DFT results

3C-SiC:Ga (F-43m, 1.56% of C sites, [Ga] = 7.6×10²⁰ cm⁻³) (neutral dopants on a regular lattice, r2SCAN cell of the dopant-free crystal, SOC off) was studied in LAK on r2SCAN geometries (remark: not checked against measurements), where its theoretical mean energy of the lowest majority-spin impurity band in the gap (above the valence band edge) equals 0.75 eV, its theoretical bottom of the lowest majority-spin impurity band in the gap (above the valence band edge) equals 0.58 eV, its theoretical top of the lowest majority-spin impurity band in the gap (above the valence band edge) equals 1.18 eV, its degree of filling of the lowest majority-spin impurity band in the forbidden gap equals 100 %, its share on Ga of the lowest majority-spin impurity band in the gap equals 31 % and its share on Ga's neighbors of the lowest majority-spin impurity band in the gap equals 26 %. Within DFT (PBEsol), wurtzite GaN with 8.33% Lu on the cation sublattice ((0001) film, -1% biaxial strain, Ga44Lu4N48 SQS cell, homogeneous polarization switching via the h-BN-like structure) (remark: the same calculation in r2SCAN+rVV10 missed its lab check; real films switch at far lower fields) is found to have an ideal coercive field from the steepest point of the switching energy profile, forward of 42.5 MV/cm and a homogeneous-switching coercive field from the path's steepest slope, backward of 42.6 MV/cm.